First-principles data

compound; case; functional; remark; (0/-1) charge transition level above the VBM of GaN [eV]
•N≡Ga3 dangling bond with an added F, near the interface of Si3N4 on polar-face GaN; at a depth of 1.0 Å in GaN, measured from interface 2 between its N face (000-1) and Si3N4; TASK; "one site in one model; a lower structure may be missing; the passivant doesn't stay bonded at the defect; the defect moves or rebonds away from this site; a nearby site is lower; a lower state of another sort isn't counted; its depth differs with its charge; the same calculation in HSE06 missed its lab check"; 0.20